First-principles data

compound & system & method & remark & F binding energy, E$_F$ at the top of the GaN valence band, reference interstitial F 5.2 Å into amorphous Al$_2$O$_3$, positive when bound [eV] & binding energy of F relative to an interstitial F 5.2 Å into the amorphous Al$_2$O$_3$, E$_F$ at the GaN midgap (positive = bound) [eV] & fluorine binding energy relative to the interstitial 5.2 Å inside amorphous Al$_2$O$_3$, with the Fermi level at the GaN conduction band minimum (positive if bound) [eV] \\
\hline
an O vacancy with added F near the interface of Al2O3 on GaN(0001) & 2.7 Å into the amorphous Al2O3 from interface 1, the Ga face, (0001), of GaN against Al2O3 & r2SCAN meta-GGA & one site in one model; includes a wider rearrangement of the stack; a lower structure may be missing; not checked against measurements & 0.24 & 0.24 & 0.24 \\